compound; space group; functional; bulk modulus K [GPa]
Ba₂Mg₂Bi₂O; No. 194; PBEsol; 40